## zircon-type hafnium(IV) silicate, interstitial carbon
DD-RSH-CAM results
remark: a lower state may be missing; this method missed its lab check
(+4/+2) level relative to the valence band maximum: 4.32 eV
(+4/+2) level's depth below the conduction band minimum: 4.55 eV
(+2/0) level relative to the valence band maximum: 4.57 eV
(+2/0) level's depth below the conduction band minimum: 4.29 eV
(0/-1) level relative to the valence band maximum: 5.42 eV
(0/-1) level's depth below the conduction band minimum: 3.45 eV